Computed values

| Compound | System | Theory | Remark | Decadic logarithm of the complexation constant at 25 °C |
|---|---|---|---|---|
| reaction [Cr(C2H8NO)(OH)(H2O)4]³⁺ + C2H7NO ⇌ [Cr(C2H7NO)(C2H8NO)(OH)(H2O)2]³⁺ + 2 H2O in aqueous solution | ligand, in any protonation state: ethanolamine | r2SCAN-D4/SMD//B3LYP-D4 with no outer waters | the same calculation in ωB97M-V/SMD missed its lab check; the method's mean absolute error on like measurements is 10.1 log units | 8.7 |